Simulation summary

At the r2SCAN+U level, MnLi$_{3}$Cl$_{6}$ [C2] shows a density of 2.34 g/cm³.
At the r2SCAN+rVV10 level, B$_{3}$O$_{4}$F [Pc] shows a density of 2.30 g/cm³, an energy above competing phases of 52 meV/atom and a cohesive energy of 6.50 eV/atom.
According to DFT (PBE), K$_{2}$B$_{3}$H$_{11}$ [Cm] has a density of 1.04 g/cm³, an energy above competing phases of 30 meV/atom and a cohesive energy of 3.14 eV/atom.
At the r2SCAN+U level, Mn$_{9}$O$_{8}$F$_{2}$ [P2] shows a density of 4.04 g/cm³ and an energy above competing phases of 92 meV/atom.